Relaxed structures from a DFT study of Ag on Zr's site in HfZrO4 (P-1)

They can include metastable forms and reference structures, such as a clean host or a free molecule. Learned potentials proposed many of the starting structures, and made any amorphous part.

A periodic cell (AgHf24O96Zr23, charge -3), relaxed in r2SCAN:
144
Lattice="4.2063 -10.4216 -5.2528 -4.2767 -10.3946 5.2606 -6.9153 -0.0147 -10.4522" pbc="T T T"
Zr -3.551 -10.643 -14.152
O -2.715 -8.947 -13.134
O -4.29 -6.123 -12.264
O -4.344 -11.298 -12.244
Ag -0.932 -10.283 -11.942
Hf -3.084 -7.674 -11.566
Hf -3.144 -12.803 -11.544
O -4.881 -13.891 -11.26
O -4.874 -8.676 -11.271
O -6.742 -16.9 -10.56
O -6.733 -11.701 -10.558
O -6.707 -6.502 -10.561
O -6.67 -1.298 -10.59
O -1.681 -11.855 -10.425
O -2.187 -9.021 -10.195
O -3.924 -17.358 -9.654
O -3.993 -12.112 -9.655
O -3.928 -6.919 -9.66
Hf -5.666 -18.465 -9.362
Hf -5.63 -13.234 -9.357
Hf -0.461 -8.06 -9.431
Hf -5.594 -8.039 -9.368
Hf -5.603 -2.857 -9.358
Zr -2.696 -10.638 -8.954
Zr -2.69 -5.46 -8.954
Zr -7.841 -15.869 -8.904
Zr -2.726 -15.862 -8.944
Zr -7.841 -10.646 -8.917
Zr -7.815 -5.448 -8.91
O -4.452 -14.736 -8.658
O 0.698 -9.569 -8.685
O -4.466 -9.551 -8.642
O -4.423 -4.358 -8.649
O -1.099 -6.583 -7.972
O -6.375 -1.528 -8.013
O -6.217 -16.944 -7.937
O -6.27 -11.781 -7.933
O -1.095 -11.771 -7.919
O -6.245 -6.605 -7.94
O -6.766 -14.264 -7.702
O -1.616 -14.251 -7.736
O -6.766 -9.08 -7.708
O -1.589 -9.09 -7.685
O -6.733 -3.942 -7.684
O -3.394 -16.418 -6.995
O -8.561 -11.28 -6.984
O -3.427 -11.295 -7.02
O 1.722 -11.294 -7.044
O -8.538 -6.071 -6.996
O -3.403 -6.113 -7.023
Zr -5.169 -15.393 -6.729
Zr -5.165 -10.198 -6.726
Zr -0.017 -10.202 -6.749
Zr -5.138 -5.005 -6.723
Hf -2.3 -18.011 -6.295
Hf -7.397 -12.806 -6.279
Hf -2.247 -12.796 -6.316
Hf -7.386 -7.614 -6.294
Hf -2.226 -7.618 -6.321
O 1.172 -8.667 -6.061
O -9.156 -8.593 -6.113
O -3.997 -18.888 -6.002
O -9.119 -13.894 -6.027
O -3.975 -13.856 -6.033
O -3.942 -8.694 -6.024
O -3.944 -3.487 -6.021
O -0.662 -6.511 -5.353
O -5.844 -16.862 -5.32
O -0.675 -16.89 -5.335
O -5.837 -11.692 -5.318
O -0.671 -11.694 -5.331
O -5.792 -6.512 -5.331
O -6.299 -14.331 -5.092
O -1.159 -14.335 -5.118
O -6.264 -9.126 -5.116
O -1.137 -9.146 -5.097
O -6.273 -3.987 -5.097
O -1.097 -3.976 -5.102
O 2.117 -12.156 -4.45
O -8.152 -12.208 -4.388
O -2.981 -12.156 -4.417
O -2.981 -6.965 -4.414
O 2.146 -6.968 -4.437
O -2.957 -1.787 -4.395
O -2.982 -17.339 -4.349
Hf 0.421 -13.224 -4.15
Hf -4.722 -13.217 -4.122
Hf -4.719 -8.034 -4.129
Hf 0.433 -8.043 -4.144
Hf -4.716 -2.806 -4.131
Zr -1.812 -15.831 -3.7
Zr -7.03 -10.63 -3.652
Zr -1.805 -10.637 -3.692
O -8.688 -9.546 -3.685
Zr -1.799 -5.446 -3.705
O 1.54 -9.59 -3.466
O 1.57 -14.754 -3.444
O -3.547 -14.731 -3.415
O -3.526 -9.534 -3.421
O -3.521 -4.361 -3.424
O -0.236 -16.979 -2.724
O -5.206 -11.789 -2.725
O -0.231 -11.783 -2.723
O -0.209 -6.578 -2.732
O -5.33 -6.549 -2.729
O -0.767 -19.462 -2.527
O -5.865 -14.273 -2.477
O -0.723 -14.257 -2.485
O -0.726 -9.055 -2.484
O -5.839 -9.035 -2.494
O -0.688 -3.861 -2.489
O -2.533 -16.467 -1.762
O -7.442 -11.313 -1.794
O -2.513 -11.268 -1.761
O -2.509 -6.083 -1.773
Zr -4.28 -15.403 -1.504
Zr 0.855 -15.393 -1.509
Zr -4.292 -10.207 -1.52
Zr 0.872 -10.192 -1.52
Zr -4.251 -4.984 -1.512
Zr 0.901 -5.01 -1.524
Hf -1.376 -18.007 -1.087
Hf -6.479 -12.811 -1.059
Hf -1.37 -12.801 -1.071
Hf -1.357 -7.607 -1.072
Hf -1.323 -2.383 -1.077
O -3.089 -13.869 -0.791
O -3.079 -8.667 -0.802
O -3.048 -3.466 -0.802
O -4.909 -11.701 -0.074
O -0.311 -19.555 0.051
O -0.286 -14.34 0.129
O -5.395 -9.138 0.124
O -0.268 -9.134 0.127
O -0.248 -3.938 0.123
O -2.11 -12.173 0.845
O -2.099 -6.964 0.837
Hf -3.836 -13.235 1.121
Hf -3.831 -8.024 1.096
Zr -6.065 -10.639 1.533
O -2.666 -14.756 1.812
O -2.674 -9.562 1.78
O -4.472 -11.764 2.521
Zr -3.383 -10.169 3.725

A periodic cell (AgHf24O96Zr23, charge -1), relaxed in r2SCAN with forces of up to 0.12 eV/Å left:
144
Lattice="4.2063 -10.4216 -5.2528 -4.2767 -10.3946 5.2606 -6.9153 -0.0147 -10.4522" pbc="T T T"
Zr -3.523 -10.629 -14.131
O -2.668 -8.969 -13.093
O -4.292 -6.117 -12.264
O -4.348 -11.306 -12.243
Hf -3.157 -12.821 -11.604
Hf -3.102 -7.645 -11.611
Ag -0.621 -10.265 -11.361
O -4.88 -13.892 -11.267
O -4.852 -8.684 -11.266
O -6.742 -16.896 -10.562
O -1.617 -11.816 -10.558
O -6.718 -11.699 -10.559
O -6.688 -6.502 -10.559
O -6.657 -1.293 -10.579
O -2.013 -9.172 -10.335
O -3.909 -12.17 -9.656
O -3.92 -17.357 -9.649
O -3.857 -6.994 -9.647
Hf -5.626 -13.24 -9.362
Hf -5.59 -8.039 -9.368
Hf -0.443 -7.981 -9.368
Hf -5.6 -2.841 -9.358
Hf -5.657 -18.473 -9.335
Zr -7.844 -15.856 -8.918
Zr -2.734 -15.854 -8.947
Zr -2.73 -10.679 -8.918
Zr -7.831 -10.641 -8.916
Zr -2.698 -5.452 -8.95
Zr -7.817 -5.446 -8.919
O 0.694 -9.543 -8.707
O -4.426 -4.371 -8.664
O -4.448 -14.735 -8.649
O -4.433 -9.558 -8.65
O -1.121 -11.78 -7.962
O -1.09 -6.563 -7.963
O -6.338 -1.496 -7.995
O -6.232 -16.939 -7.94
O -6.247 -11.776 -7.946
O -6.231 -6.594 -7.947
O -6.759 -14.258 -7.703
O -1.61 -14.263 -7.724
O -6.74 -9.071 -7.711
O -1.602 -9.057 -7.729
O -6.731 -3.931 -7.7
O 1.706 -11.29 -7.051
O -3.4 -16.443 -7
O -8.548 -11.278 -6.984
O -3.429 -11.298 -7.01
O -8.541 -6.081 -7.006
O -3.4 -6.099 -7.021
Zr -0.023 -10.196 -6.761
Zr -5.17 -15.397 -6.731
Zr -5.174 -10.199 -6.719
Zr -5.14 -5.005 -6.735
Hf -2.229 -17.979 -6.334
Hf -7.393 -12.803 -6.283
Hf -2.257 -12.812 -6.299
Hf -7.387 -7.601 -6.294
Hf -2.236 -7.608 -6.311
O -4.013 -18.904 -6.082
O 1.163 -8.668 -6.068
O -9.122 -8.628 -6.061
O -9.11 -13.883 -6.021
O -3.983 -13.866 -6.016
O -3.953 -8.686 -6.025
O -3.94 -3.474 -6.032
O -5.834 -16.899 -5.316
O -0.683 -16.886 -5.342
O -5.835 -11.688 -5.32
O -0.691 -11.69 -5.345
O -5.793 -6.497 -5.329
O -0.669 -6.489 -5.347
O -6.298 -14.343 -5.089
O -1.158 -14.328 -5.109
O -6.283 -9.128 -5.103
O -1.147 -9.138 -5.116
O -6.261 -3.95 -5.093
O -1.128 -3.931 -5.11
O -3.001 -17.338 -4.406
O -8.136 -12.196 -4.363
O -3.016 -12.149 -4.403
O 2.128 -12.141 -4.443
O -2.984 -6.958 -4.409
O 2.141 -6.958 -4.443
O -2.98 -1.758 -4.404
Hf -4.751 -13.209 -4.116
Hf 0.432 -13.211 -4.144
Hf -4.715 -8.028 -4.134
Hf 0.434 -8.042 -4.146
Hf -4.693 -2.85 -4.116
Zr -1.82 -15.816 -3.695
Zr -7.053 -10.58 -3.674
Zr -1.813 -10.634 -3.701
Zr -1.779 -5.442 -3.701
O -8.698 -9.535 -3.553
O 1.559 -9.568 -3.455
O -3.56 -14.724 -3.415
O 1.57 -14.748 -3.448
O -3.551 -9.546 -3.424
O -3.513 -4.351 -3.423
O -0.247 -16.974 -2.73
O -5.394 -11.767 -2.687
O -0.242 -11.772 -2.725
O -0.204 -6.576 -2.73
O -5.326 -6.548 -2.718
O -0.76 -19.463 -2.519
O -5.866 -14.262 -2.468
O -0.73 -14.258 -2.486
O -0.737 -9.055 -2.493
O -5.847 -9.022 -2.49
O -0.691 -3.851 -2.491
O -2.546 -16.479 -1.783
O -2.546 -11.285 -1.776
O -2.505 -6.078 -1.778
O -7.578 -11.191 -1.68
Zr -4.274 -15.385 -1.496
Zr 0.853 -15.396 -1.514
Zr -4.287 -10.191 -1.51
Zr 0.871 -10.184 -1.529
Zr -4.232 -4.972 -1.496
Zr 0.894 -4.992 -1.521
Hf -1.374 -18.005 -1.08
Hf -1.365 -12.795 -1.074
Hf -1.348 -7.602 -1.075
Hf -1.323 -2.371 -1.066
Hf -6.486 -12.81 -1.039
O -3.087 -13.866 -0.782
O -3.081 -8.665 -0.8
O -3.049 -3.451 -0.8
O -4.921 -11.685 -0.072
O -0.302 -19.546 0.07
O -0.282 -14.332 0.129
O -5.4 -9.119 0.125
O -0.259 -9.13 0.122
O -0.247 -3.931 0.119
O -2.112 -12.152 0.836
O -2.097 -6.956 0.825
Hf -3.831 -13.221 1.126
Hf -3.819 -8.02 1.107
Zr -6.052 -10.624 1.549
O -2.667 -14.742 1.817
O -2.659 -9.545 1.797
O -4.472 -11.756 2.529
Zr -3.373 -10.165 3.738

A periodic cell (AgHf24O96Zr23, charge -2, atomic moments summing to 1 μB), relaxed in r2SCAN with forces of up to 0.11 eV/Å left:
144
Lattice="4.2063 -10.4216 -5.2528 -4.2767 -10.3946 5.2606 -6.9153 -0.0147 -10.4522" pbc="T T T"
Zr -3.53 -10.634 -14.132
O -2.668 -8.975 -13.096
O -4.294 -6.118 -12.264
O -4.348 -11.302 -12.241
Hf -3.157 -12.815 -11.572
Ag -0.712 -10.285 -11.575
Hf -3.093 -7.66 -11.589
O -4.887 -13.892 -11.263
O -4.869 -8.674 -11.272
O -6.743 -16.899 -10.559
O -6.731 -11.7 -10.561
O -6.7 -6.499 -10.561
O -6.663 -1.295 -10.579
O -1.669 -11.847 -10.486
O -2.11 -9.099 -10.29
O -3.961 -12.143 -9.65
O -3.892 -6.96 -9.652
O -3.921 -17.363 -9.648
Hf -5.635 -13.238 -9.361
Hf -5.596 -8.038 -9.369
Hf -0.454 -8.019 -9.41
Hf -5.602 -2.843 -9.355
Hf -5.655 -18.478 -9.338
Zr -2.695 -5.453 -8.955
Zr -7.844 -15.862 -8.91
Zr -2.734 -15.857 -8.947
Zr -2.716 -10.658 -8.945
Zr -7.838 -10.641 -8.918
Zr -7.819 -5.443 -8.916
O -4.457 -14.739 -8.659
O -4.45 -9.554 -8.652
O 0.694 -9.553 -8.702
O -4.426 -4.361 -8.66
O -1.094 -6.573 -7.975
O -6.339 -1.496 -7.988
O -6.23 -16.947 -7.937
O -6.264 -11.776 -7.943
O -1.111 -11.772 -7.945
O -6.239 -6.594 -7.947
O -6.766 -14.261 -7.705
O -1.615 -14.253 -7.734
O -6.755 -9.071 -7.711
O -1.598 -9.069 -7.72
O -6.736 -3.927 -7.695
O 1.71 -11.292 -7.051
O -3.391 -16.413 -6.995
O -8.561 -11.28 -6.989
O -3.428 -11.29 -7.018
O -8.542 -6.079 -7.002
O -3.402 -6.099 -7.023
Zr -0.023 -10.197 -6.762
Zr -5.171 -15.393 -6.733
Zr -5.17 -10.195 -6.728
Zr -5.142 -5.003 -6.733
Hf -2.264 -17.985 -6.317
Hf -7.398 -12.803 -6.286
Hf -2.255 -12.8 -6.311
Hf -7.386 -7.605 -6.293
Hf -2.233 -7.609 -6.323
O -4.006 -18.863 -6.052
O 1.166 -8.668 -6.065
O -9.132 -8.623 -6.072
O -9.118 -13.885 -6.025
O -3.983 -13.856 -6.029
O -3.949 -8.685 -6.029
O -3.945 -3.477 -6.03
O -0.668 -6.498 -5.353
O -5.843 -16.875 -5.32
O -0.68 -16.883 -5.339
O -5.836 -11.688 -5.325
O -0.683 -11.688 -5.343
O -5.793 -6.504 -5.333
O -6.3 -14.334 -5.093
O -1.16 -14.327 -5.116
O -6.276 -9.127 -5.11
O -1.145 -9.138 -5.114
O -6.269 -3.974 -5.096
O -1.118 -3.95 -5.111
O -2.991 -17.336 -4.376
O -8.144 -12.198 -4.384
O -3.003 -12.149 -4.413
O 2.126 -12.146 -4.444
O -2.984 -6.959 -4.415
O 2.141 -6.962 -4.44
O -2.974 -1.765 -4.41
Hf -4.738 -13.213 -4.124
Hf 0.426 -13.214 -4.149
Hf -4.719 -8.028 -4.134
Hf 0.432 -8.042 -4.146
Hf -4.708 -2.826 -4.127
Zr -1.817 -15.821 -3.699
Zr -7.034 -10.607 -3.673
Zr -1.811 -10.634 -3.703
Zr -1.791 -5.441 -3.705
O -8.688 -9.543 -3.583
O 1.555 -9.573 -3.456
O -3.555 -14.725 -3.417
O 1.566 -14.749 -3.447
O -3.54 -9.538 -3.426
O -3.52 -4.351 -3.426
O -0.243 -16.975 -2.726
O -5.31 -11.776 -2.711
O -0.239 -11.773 -2.727
O -0.21 -6.576 -2.733
O -5.33 -6.547 -2.724
O -0.764 -19.462 -2.52
O -5.866 -14.265 -2.474
O -0.728 -14.256 -2.489
O -0.734 -9.053 -2.493
O -5.845 -9.027 -2.49
O -0.693 -3.853 -2.491
O -2.539 -16.471 -1.772
O -7.527 -11.272 -1.765
O -2.534 -11.277 -1.775
O -2.51 -6.078 -1.779
Zr -4.278 -15.394 -1.503
Zr 0.851 -15.395 -1.511
Zr -4.29 -10.192 -1.517
Zr 0.868 -10.185 -1.525
Zr -4.243 -4.974 -1.506
Zr 0.896 -4.998 -1.523
Hf -1.376 -18.006 -1.081
Hf -6.484 -12.808 -1.058
Hf -1.37 -12.797 -1.077
Hf -1.353 -7.6 -1.076
Hf -1.326 -2.375 -1.07
O -3.093 -13.866 -0.789
O -3.081 -8.665 -0.801
O -3.05 -3.456 -0.802
O -4.919 -11.69 -0.08
O -0.305 -19.549 0.069
O -0.293 -14.336 0.127
O -5.397 -9.125 0.125
O -0.268 -9.13 0.122
O -0.248 -3.93 0.12
O -2.118 -12.157 0.834
O -2.1 -6.956 0.827
Hf -3.837 -13.227 1.121
Hf -3.827 -8.018 1.102
Zr -6.064 -10.629 1.537
O -2.67 -14.745 1.813
O -2.667 -9.546 1.792
O -4.476 -11.758 2.523
Zr -3.381 -10.166 3.734

A periodic cell (AgHf24O96Zr23, atomic moments summing to 0.9 μB), relaxed in r2SCAN:
144
Lattice="4.2063 -10.4216 -5.2528 -4.2767 -10.3946 5.2606 -6.9153 -0.0147 -10.4522" pbc="T T T"
Zr -3.615 -10.677 -14.181
O -2.458 -9.144 -12.926
O -4.348 -11.318 -12.275
O -4.306 -6.112 -12.255
Ag -0.833 -10.321 -12.22
Hf -3.151 -12.798 -11.563
Hf -3.109 -7.646 -11.507
O -4.875 -13.891 -11.265
O -4.862 -8.687 -11.259
O -6.734 -16.908 -10.554
O -6.721 -11.702 -10.564
O -1.6 -11.635 -10.62
O -6.714 -6.501 -10.563
O -6.692 -1.297 -10.583
O -2.162 -9.013 -10.2
O -3.891 -12.156 -9.66
O -3.928 -6.92 -9.654
O -3.932 -17.362 -9.648
Hf -5.665 -18.411 -9.353
Hf -5.618 -13.232 -9.371
Hf -0.505 -8.07 -9.386
Hf -5.62 -8.027 -9.365
Hf -5.585 -2.859 -9.39
Zr -2.703 -10.599 -8.969
Zr -7.869 -15.849 -8.905
Zr -2.73 -15.839 -8.945
Zr -7.844 -10.641 -8.921
Zr -7.833 -5.44 -8.923
Zr -2.693 -5.445 -8.942
O -4.466 -14.752 -8.662
O 0.694 -9.554 -8.666
O -4.467 -9.545 -8.657
O -4.419 -4.339 -8.653
O -1.13 -11.772 -7.983
O -1.119 -6.586 -7.963
O -6.28 -1.46 -8
O -6.293 -17.005 -7.931
O -6.261 -11.778 -7.947
O -6.25 -6.573 -7.943
O -6.761 -14.271 -7.709
O -1.638 -14.262 -7.738
O -6.762 -9.059 -7.708
O -1.601 -9.08 -7.685
O -6.741 -3.886 -7.715
O -3.445 -16.484 -7.029
O -8.566 -11.292 -7.001
O -3.432 -11.288 -7.027
O 1.7 -11.306 -7.046
O -8.566 -6.101 -7.006
O -3.416 -6.085 -7.013
Zr -5.153 -10.189 -6.751
Zr -5.181 -15.398 -6.73
Zr -0.027 -10.201 -6.747
Zr -5.151 -4.989 -6.74
Hf -2.3 -18.025 -6.326
Hf -7.394 -12.807 -6.3
Hf -2.27 -12.798 -6.33
Hf -7.383 -7.597 -6.297
Hf -2.244 -7.603 -6.312
O -4.037 -19.046 -6.016
O -9.11 -13.882 -6.021
O -3.986 -13.881 -6.03
O -9.094 -8.689 -5.978
O -3.969 -8.669 -6.027
O 1.169 -8.686 -6.036
O -3.958 -3.451 -6.043
O -0.718 -16.909 -5.353
O -0.702 -11.703 -5.352
O -5.852 -16.86 -5.317
O -5.813 -11.694 -5.332
O -5.819 -6.483 -5.328
O -0.676 -6.49 -5.342
O -6.31 -14.324 -5.088
O -1.181 -14.349 -5.119
O -6.283 -9.134 -5.103
O -1.152 -9.138 -5.097
O -6.269 -3.908 -5.104
O -1.143 -3.936 -5.12
O -3.048 -17.366 -4.44
O -3.02 -12.156 -4.418
O 2.103 -12.163 -4.448
O -8.149 -12.139 -4.394
O -2.996 -6.953 -4.409
O 2.131 -6.949 -4.441
O -2.971 -1.76 -4.415
Hf 0.385 -13.239 -4.151
Hf -4.726 -13.245 -4.13
Hf -4.715 -8.018 -4.127
Hf 0.415 -8.028 -4.14
Hf -4.708 -2.798 -4.138
Zr -1.843 -15.86 -3.72
Zr -6.89 -10.649 -3.724
Zr -1.824 -10.639 -3.705
Zr -1.81 -5.432 -3.699
O -3.57 -14.755 -3.426
O 1.559 -14.745 -3.441
O -8.64 -9.504 -3.449
O -3.557 -9.543 -3.421
O 1.594 -9.53 -3.431
O -3.545 -4.327 -3.435
O -0.259 -16.979 -2.729
O -5.375 -11.776 -2.708
O -0.243 -11.774 -2.735
O -5.355 -6.56 -2.719
O -0.223 -6.568 -2.729
O -0.759 -19.47 -2.481
O -5.865 -14.264 -2.469
O -0.75 -14.266 -2.498
O -5.85 -9.053 -2.485
O -0.724 -9.059 -2.491
O -0.706 -3.856 -2.504
O -2.564 -16.505 -1.795
O -2.547 -11.29 -1.784
O -7.575 -11.243 -1.767
O -2.533 -6.08 -1.788
Zr -4.284 -15.403 -1.502
Zr 0.839 -15.386 -1.52
Zr -4.272 -10.185 -1.492
Zr 0.859 -10.186 -1.516
Zr -4.267 -4.981 -1.507
Zr 0.887 -5.004 -1.527
Hf -1.395 -18.006 -1.073
Hf -1.374 -12.803 -1.079
Hf -1.362 -7.594 -1.08
Hf -1.342 -2.397 -1.092
Hf -6.491 -12.833 -1.028
O -3.096 -13.878 -0.791
O -3.078 -8.671 -0.791
O -3.065 -3.469 -0.799
O -4.928 -11.69 -0.089
O -0.281 -14.334 0.124
O -5.398 -9.129 0.14
O -0.274 -9.128 0.122
O -0.246 -3.934 0.108
O -0.303 -19.531 0.15
O -2.123 -12.149 0.823
O -2.116 -6.944 0.818
Hf -3.84 -13.217 1.114
Hf -3.833 -8.017 1.11
Zr -6.069 -10.623 1.55
O -2.678 -14.737 1.814
O -2.661 -9.527 1.821
O -4.476 -11.759 2.523
Zr -3.381 -10.182 3.741

A periodic cell (AgHf12O48Zr11, charge +1), relaxed in r2SCAN with forces of up to 0.15 eV/Å left:
72
Lattice="-6.0065 5.1987 -5.2178 -6.0416 -5.2094 -5.2139 -3.3502 0.0228 10.493" pbc="T T T"
O -8.412 -0.849 -7.029
Ag -10.177 0.089 -6.961
Hf -7.354 -2.451 -6.274
Hf -7.371 2.762 -6.34
O -9.161 1.661 -6.046
O -10.924 -1.157 -5.367
O -6.285 -3.936 -5.074
O -6.252 1.253 -5.129
O -11.535 1.428 -4.914
O -8.141 3.403 -4.475
O -8.104 -1.76 -4.407
Hf -9.83 -2.801 -4.114
Hf -9.883 2.348 -4.105
Zr -12.044 -0.16 -3.675
Zr -6.942 -0.22 -3.696
O -8.658 0.871 -3.407
O -10.476 -1.358 -2.723
O -5.357 -1.373 -2.709
O -5.244 3.839 -2.717
O -5.821 1.395 -2.513
O -5.794 -3.918 -2.445
O -10.94 1.343 -2.409
O -12.783 -0.883 -1.752
O -7.634 -0.882 -1.782
O -2.521 -0.893 -1.795
O -7.639 4.286 -1.846
Zr -14.5 0.199 -1.453
Zr -9.334 0.226 -1.486
Zr -4.243 0.225 -1.516
Hf -6.443 2.838 -1.062
Hf -6.454 -2.408 -1.026
O -8.188 -3.488 -0.776
O -8.153 1.75 -0.767
O -3.06 1.763 -0.818
O -10.023 -1.286 -0.101
O -4.914 -1.234 -0.093
O -5.361 1.331 0.127
O -10.467 1.287 0.165
O -12.344 -1.722 0.838
O -7.281 -1.683 0.818
O -7.17 3.496 0.815
Hf -8.941 -2.832 1.112
Hf -8.897 2.405 1.123
Zr -0.943 -0.261 1.492
Zr -11.083 -0.23 1.502
Zr -6.03 -0.212 1.541
O -12.861 0.902 1.811
O -7.745 0.901 1.844
O -2.624 0.876 1.776
O -7.797 -4.314 1.868
O -9.6 -1.359 2.538
O -4.458 -1.363 2.52
O -9.56 3.843 2.547
O -4.915 1.353 2.747
O -10.091 -3.856 2.794
O -10.058 1.354 2.75
O -6.767 -0.901 3.456
Zr -8.48 0.225 3.746
Zr -3.352 0.219 3.718
Hf -5.554 2.828 4.141
Hf -5.572 -2.381 4.18
O -7.28 -3.497 4.523
O -7.264 1.731 4.451
O -4.001 -1.271 5.138
O -9.127 -1.288 5.161
O -9.158 3.909 5.16
O -4.474 1.283 5.367
O -6.329 -1.735 6.078
Hf -7.998 2.375 6.313
Hf -8.073 -2.753 6.364
Zr -5.127 -0.213 6.783
O -6.866 0.872 7.053

A periodic cell (AgHf12O48Zr11, charge -2, atomic moments summing to 1 μB), relaxed in r2SCAN with forces of up to 0.13 eV/Å left:
72
Lattice="-6.0065 5.1987 -5.2178 -6.0416 -5.2094 -5.2139 -3.3502 0.0228 10.493" pbc="T T T"
O -8.36 -0.862 -6.995
Ag -10.157 0.138 -6.729
Hf -7.332 -2.419 -6.282
Hf -7.352 2.806 -6.273
O -9.058 1.84 -5.984
O -10.984 -1.385 -5.176
O -6.262 -3.955 -5.114
O -6.246 1.253 -5.083
O -11.49 1.371 -4.926
O -8.088 -1.779 -4.376
O -8.071 3.462 -4.371
Hf -9.84 -2.811 -4.096
Hf -9.801 2.351 -4.122
Zr -6.893 -0.259 -3.662
Zr -12.018 -0.221 -3.665
O -8.632 0.848 -3.384
O -5.285 -1.376 -2.693
O -5.39 3.722 -2.735
O -10.434 -1.368 -2.642
O -5.905 -3.827 -2.531
O -5.816 1.295 -2.451
O -10.926 1.324 -2.406
O -2.47 -0.844 -1.774
O -12.75 -0.862 -1.717
O -7.607 -0.907 -1.75
O -7.626 4.322 -1.739
Zr -14.49 0.223 -1.464
Zr -9.334 0.208 -1.458
Zr -4.229 0.207 -1.485
Hf -6.411 -2.454 -1.055
Hf -6.427 2.826 -1.038
O -8.195 -3.457 -0.772
O -8.143 1.727 -0.754
O -3.047 1.76 -0.802
O -4.885 -1.274 -0.084
O -10.028 -1.279 -0.049
O -5.355 1.244 0.152
O -10.463 1.288 0.158
O -12.329 -1.797 0.887
O -7.231 -1.728 0.851
O -7.243 3.486 0.856
Hf -8.927 -2.818 1.137
Hf -8.918 2.392 1.136
Zr -6.02 -0.236 1.55
Zr -11.176 -0.208 1.567
Zr -0.844 -0.225 1.566
O -12.849 0.865 1.562
O -7.792 -4.356 1.825
O -2.633 0.842 1.81
O -7.751 0.874 1.835
O -4.445 -1.377 2.528
O -9.55 3.86 2.543
O -9.502 -1.37 2.559
O -10.087 -3.843 2.773
O -10.049 1.375 2.785
O -4.933 1.364 2.762
O -6.718 -0.837 3.492
Zr -3.332 0.226 3.726
Zr -8.483 0.219 3.753
Hf -5.571 -2.39 4.173
Hf -5.554 2.816 4.189
O -7.346 -3.373 4.373
O -7.288 1.755 4.444
O -3.999 -1.27 5.142
O -9.121 -1.27 5.187
O -9.092 3.934 5.164
O -4.469 1.281 5.373
O -6.31 -1.737 6.079
Hf -8.043 -2.828 6.372
Hf -8.035 2.381 6.371
Zr -5.126 -0.216 6.785
O -6.869 0.862 7.061

A periodic cell (AgHf12O48Zr11, charge +1), relaxed in HSE06 with forces of up to 0.46 eV/Å left:
72
Lattice="-6.0065 5.1987 -5.2178 -6.0416 -5.2094 -5.2139 -3.3502 0.0228 10.493" pbc="T T T"
O -8.525 -0.88 -7.006
O -9.205 1.673 -7.005
Hf -7.383 -2.436 -6.278
Ag -9.984 0.109 -6.136
O -10.928 -1.351 -5.245
O -6.282 -3.939 -5.146
O -11.226 1.27 -5.057
O -6.278 1.271 -5.103
O -8.167 3.337 -4.558
O -8.118 -1.751 -4.387
Hf -9.823 -2.867 -4.066
Hf -4.804 -2.766 -4.099
Hf -9.87 2.491 -3.939
Zr -6.948 -0.211 -3.675
Zr -12.053 -0.251 -3.611
O -8.681 0.874 -3.445
O -5.46 3.753 -2.773
O -10.48 -1.356 -2.658
O -5.336 -1.306 -2.687
O -5.963 -3.795 -2.633
O -5.82 1.287 -2.464
O -10.95 1.352 -2.387
O -12.817 -0.938 -1.796
O -7.67 -0.914 -1.799
O -2.497 -0.882 -1.819
O -7.72 4.243 -1.847
Zr -9.359 0.206 -1.472
Zr -4.231 0.211 -1.485
Zr -14.482 0.249 -1.449
Hf -6.438 -2.42 -1.12
Hf -6.455 2.819 -1.114
O -8.167 1.707 -0.774
O -3.046 1.71 -0.754
O -8.138 -3.539 -0.735
O -10.021 -1.273 -0.056
O -4.868 -1.317 -0.073
O -10.467 1.263 0.202
O -5.359 1.251 0.152
O -7.199 -1.724 0.789
O -12.401 -1.6 0.849
O -7.211 3.535 0.781
Hf -8.904 -2.816 1.127
Hf -8.892 2.399 1.115
Zr -6.06 -0.216 1.545
Zr -11.094 -0.231 1.587
Zr -0.87 -0.214 1.564
O -2.652 0.806 1.827
O -7.671 -4.237 1.934
O -7.708 0.907 1.869
O -12.585 1.298 2.12
O -9.607 -1.328 2.54
O -9.541 3.888 2.531
O -4.494 -1.324 2.588
O -10.026 -3.835 2.776
O -4.926 1.342 2.795
O -9.972 1.369 2.788
O -6.834 -0.969 3.412
Zr -8.454 0.232 3.775
Zr -3.344 0.225 3.757
Hf -10.589 2.886 4.121
Hf -5.562 2.822 4.201
Hf -5.619 -2.377 4.262
O -7.26 1.704 4.514
O -7.212 -3.625 4.703
O -9.134 3.964 5.136
O -9.158 -1.267 5.18
O -4.034 -1.269 5.164
O -4.45 1.301 5.396
O -6.414 -1.584 6.035
Hf -8.045 2.403 6.393
Zr -5.154 -0.181 6.791
O -6.814 0.976 7.149
